Computed values

formula  space group  system  theory  result
trigonal Al₃P₂As  No. 156  -  DFT (PBE)  c13 38.79 GPa; c33 154.2 GPa; c44 39.34 GPa
CoNiSi2  P21  -3% uniaxial strain along [100]  revPBE  density of states within about 0.2 eV of the Fermi energy 0.393 states/eV per atom
monoclinic GeSi₂O₆  No. 5  uniaxially strained by +0.5% along [010]  HSE06@PBE  calculated VBM–CBM gap 6.49 eV
monoclinic ordered W₀.₈₇₅Mo₀.₁₂₅  No. 12  biaxially strained by -1.2% in the (001) plane  SCAN  calculated VBM–CBM gap 0.00 eV